* Cu2P3Y2 (P-1): PBEsol density of states within about 0.4 eV of the Fermi level 0.170 states/eV per atom
* BaIrPtGa2 (P4/nmm): MVS density of states within about 0.4 eV of the Fermi level 0.421 states/eV per atom
* Si8TiW2Zr (C222), neutral vacant Si site (next to 5 Si, 2 Ti, 2 W and 1 Zr), 24-atom cell: MS2 density of states within about 0.4 eV of the Fermi level 0.314 states/eV per atom
* Pt3Au (C2/m): SG4 density of states within about 0.4 eV of the Fermi level 1.166 states/eV per atom
* IrLaNSi (P4/nmm), N-site C, 1 in 8: PBEsol density of states within about 0.4 eV of the Fermi level 0.330 states/eV per atom
* PtZn3 (Pm-3m), neutral vacant Pt site, 32-atom cell: rev-vdW-DF2 density of states within about 0.4 eV of the Fermi level 0.314 states/eV per atom
* MnRhCoSi (F-43m): PBEsol density of states within about 0.4 eV of the Fermi level 0.404 states/eV per atom, spin polarisation near the Fermi level 38.63 %, largest spin moment on one atom 3.294 μB
* CrNi2 (I4/mmm), neutral vacant Ni site, 27-atom cell: PBEsol density of states within about 0.4 eV of the Fermi level 1.165 states/eV per atom